Simulation summary

According to r²SCAN, a neutral phosphorus monovacancy (V_P) (site 2 of 2) in ordered In0.5Al0.5P0.75As0.25 (No. 25) (32-atom host supercell) (remark: doubtful) has a calculated largest spacing between adjacent energy levels near the Fermi level of 1.211 eV.

According to PBEsol, nitrogen on the carbon site (N_C) (site 5 of 6) in C6 Ge1 Si5 (No. 156) (1 out of 24) has a calculated largest spacing between adjacent energy levels near the Fermi level of 0.951 eV and a calculated E_LUMO − E_HOMO of 0.000 eV.

According to PBE0@PBE, a neutral oxygen monovacancy (V_O) (site 2 of 5) in As2 Bi1 O10 Sb1 (No. 2) (28-atom host supercell) (remark: doubtful) has a calculated largest spacing between adjacent energy levels near the Fermi level of 2.274 eV.

At the HSE06@PBE level, silica (SiO2) (No. 155) shows a calculated largest spacing between adjacent energy levels near the Fermi level of 7.381 eV and a calculated E_LUMO − E_HOMO of 7.381 eV. Experiment gives SiO2 (amorphous, fused silica) a band gap of 9.0 eV (298 K).